Computed values

At the DFT-r2SCAN level, InGa3N4 (space group Cm) shows a CBM effective mass of 0.14 m0.
At the DFT-r2SCAN level, W3Mo2 intermetallic (space group C2/m, #12) shows a minimum interatomic distance of 2.739 angstrom.
According to DFT-PBE, the (100) surface plane of calcium nitride (CaN2) (space group I4/mmm, #139) (t_film = 7.2 Å) has a calculated band gap Eg of 0.00 eV.
At the PBE0@PBE level, a free-standing 2D crystal of In2SeS (space group R3m, #160) (4-layer) (remark: doubtful) shows an IP of 6.63 eV.
According to DFT-PBE, neutral Vac_Pt in magnesium platinum oxide (MgPtO2) (space group R-3m, #166) (periodic cell with 28 atoms) has a mean outward NN displacement Δr around the defect of 0.048 angstrom and a largest displacement magnitude among host-lattice atoms of 0.135 angstrom.
According to PET-MAD-S 1.6 (machine-learned potential), In2GaPAs2 (space group Cm) has a lowest ω_opt(Γ) (< 0 if imaginary) of 63.05 cm^-1.
At the DFT (LDA) level, hcp Sc (space group P63/mmc) shows an electronic density of states near the Fermi level (within about 0.2 eV) of 2.032 states/eV per atom.
At the DFT (LDA) level, platinum indium arsenide (Pt2InAs) (space group Pmn2_1, #31) shows a length of lattice vector a of 3.696 angstrom, a unit-cell parameter b of 6.235 angstrom, a c of 6.060 angstrom, a density ρ of 13.79 g cm⁻³, a ⟨dNN⟩ of 2.558 angstrom and a minimum interatomic distance of 2.505 angstrom.
As measured, InP (F-43m) has a band gap of 1.34 eV (zincblende, 300 K, direct). At the PBE+D4 level, zincblende InP shows a calculated smallest direct gap of 0.654 eV.
According to DFT-PBE, neutral Vac_Ge in Ge3N4 (space group I-43d, #220) (periodic cell with 28 atoms) has a total spin magnetic moment of the cell of 4 μB and a maximum local spin moment of 0.776 μB.
At the DFT-r2SCAN level, Mg5Al2Zn (space group Amm2) shows a volume per atom of 19.4 Å^3/atom.
According to PET-OMat-S (machine-learned potential), the (001) cubic Ti2C surface (t_film = 6.5 Å) has a surface energy σ of 1.80 J m-2.
At the DFT-PBEsol level, W2MoS6O3 (space group Cmmm, #65) shows an enthalpy of formation of -0.75 eV atom⁻¹.
According to r2SCAN+D3(BJ), a free-standing 2D crystal of 3R-MoS2 (3-layer) has a ⟨dNN⟩ of 2.401 angstrom, a thickness excluding van der Waals radii of 15.44 angstrom and a mean interlayer distance of 6.164 angstrom.
At the DFT-r2SCAN level, YB2C2 (space group P4/mbm) shows a volume per atom of 10.2 Å^3/atom.
At the DFT-PBE level, ZnIn2Te2Se2 (space group Fmm2) (remark: doubtful: it includes the strain energy of another functional's geometry) shows an excess enthalpy over a mechanical mixture of I-42m ZnIn2Se4 and I-42m ZnIn2Te4 of 10.12 meV atom⁻¹.